- TiWCo3Al3 (space group P-4m2): PET-OMat-S (machine-learned potential) formation energy from the elements -0.20 eV atom⁻¹
- CsVBr3 (space group P63/mmc), +1.5% (10-10) biaxial strain: GGA-PBE (remark: not the ground state) largest atomic spin magnetic moment 3.164 μ_B [measured: unstrained CsVBr3 (CsNiCl3 type, P63/mmc): ordered moment = 1.87 μB (for V, neutron diffraction)]